First-principles data

The (100) surface of NaLiZnO2 in C2/m (10.5 Å film) was studied in DFT (LDA) (remark: doubtful: it includes the strain energy of another functional's geometry), where its surface energy equals 0.58 J/m².
Within DFT-r2SCAN, a (110)-oriented surface of Cd2OS in I-42d, No. 122 (t_film = 5.8 Å) is found to have a surface energy of 0.62 J/m².